Simulation summary

crystalline NbC/a-HfO2, with 7 O/nm² at the interface by r2SCAN with HSE06 band edges (remark: a learned potential made the glass; doubtful) → hole Schottky barrier 3.673 eV